{"compound": "AsFeO6Y", "space_group": "P-1, triclinic", "method": "r2SCAN+U+rVV10", "largest atomic moment [μB]": 3.44, "magnetisation [T]": 0.00, "lead of parallel spins over the best other order [meV per magnetic atom]": -33}
{"compound": "N24Si17V", "space_group": "Pm, monoclinic", "method": "r2SCAN", "remark": "the magnetic order is undecided", "largest atomic moment [μB]": 0.77, "magnetisation [T]": 0.03, "lead of parallel spins over the best other order [meV per magnetic atom]": 0.0}
{"compound": "Mg5O8V3", "space_group": "Amm2, orthorhombic", "method": "r2SCAN+U", "largest atomic moment [μB]": 2.20, "magnetisation [T]": 0.00, "lead of parallel spins over the best other order [meV per magnetic atom]": -212}
{"compound": "CrGe2V", "space_group": "Amm2, orthorhombic", "method": "r2SCAN", "largest atomic moment [μB]": 2.40, "magnetisation [T]": 0.00, "size of the spin polarisation at Fermi level [%]": 0.00, "lead of parallel spins over the best other order [meV per magnetic atom]": -115}
{"compound": "MgMnN2", "space_group": "Pnma, orthorhombic", "method": "r2SCAN", "largest atomic moment [μB]": 2.46, "magnetisation [T]": 0.00, "lead of parallel spins over the best other order [meV per magnetic atom]": -27}
{"compound": "CoNi4GeTe2", "space_group": "R-3m", "method": "r2SCAN", "largest atomic moment [μB]": 1.46, "magnetisation [T]": 0.00, "size of the spin polarisation at Fermi level [%]": 0.00, "lead of parallel spins over the best other order [meV per magnetic atom]": -19}
{"compound": "NbNi2O6Sc", "space_group": "P-1, triclinic", "method": "r2SCAN+U", "largest atomic moment [μB]": 1.66}
{"compound": "Fe3Lu2Mo", "space_group": "R-3m, rhombohedral", "method": "PBEsol", "largest atomic moment [μB]": 1.34, "magnetisation [T]": 0.00, "size of the spin polarisation at Fermi level [%]": 0.00, "lead of parallel spins over the best other order [meV per magnetic atom]": -7}
{"compound": "Mn2Pd3", "space_group": "I4/mmm, tetragonal", "method": "r2SCAN", "largest atomic moment [μB]": 4.08, "magnetisation [T]": 0.00, "size of the spin polarisation at Fermi level [%]": 0.00, "lead of parallel spins over the best other order [meV per magnetic atom]": -151, "experiment": "Mn2Pd3 (phase not stated): ordered moment = 4.1 μB (for Mn, neutron diffraction)"}
{"compound": "CoTiW2S6", "space_group": "P-6m2", "method": "r2SCAN+rVV10", "remark": "the magnetic order is undecided", "largest atomic moment [μB]": 1.98, "magnetisation [T]": 0.00, "size of the spin polarisation at Fermi level [%]": 0.00, "lead of parallel spins over the best other order [meV per magnetic atom]": -56}
{"compound": "AgHg2Pu5", "space_group": "P2/m, monoclinic", "method": "r2SCAN", "remark": "the magnetic order is undecided", "largest atomic moment [μB]": 5.34, "magnetisation [T]": 0.00, "size of the spin polarisation at Fermi level [%]": 0.00, "lead of parallel spins over the best other order [meV per magnetic atom]": -1}
{"compound": "Ag2Hf", "space_group": "I4/mmm, tetragonal", "method": "r2SCAN", "remark": "the magnetic order is undecided", "largest atomic moment [μB]": 0.19, "magnetisation [T]": 0.07, "size of the spin polarisation at Fermi level [%]": 4, "lead of parallel spins over the best other order [meV per magnetic atom]": 0.0}